First-principles data

GaOSc3 (P6_3/mmc, no. 194), V_Ga^{0} center, 30-atom cell by r2SCAN+rVV10 -> DOS within ~0.4 eV of EF 0.909 states/eV per atom
Ge6HfTi8V (I-42m, no. 121) by r²SCAN -> DOS within ~0.4 eV of EF 0.784 states/eV per atom, energy relative to the composition-weighted average of Ti4VGe3 and Ti4HfGe3 in their I4/mcm forms -0.513 meV per atom
CuIrRhSi (F-43m, no. 216), V_Ir^{0} center, 32-atom cell by r2SCAN+SOC -> DOS within ~0.4 eV of EF 0.423 states/eV per atom
Magnéli phase O15Ti8, F_O center (site 14 of 15), 1 in 30 by DFT-LDA -> DOS within ~0.4 eV of EF 0.537 states/eV per atom, total spin magnetic moment of the cell 0.002 μB, maximum local spin moment 0.001 μB